[vdW-DF-C09] CuNiO2 [P63/mmc]: density of states within about 0.4 eV of the Fermi energy = 0.522 states/eV per atom, spin polarization ratio near the Fermi energy = 63.53 %, largest local spin magnetic moment μ_spin = 0.730 μ_B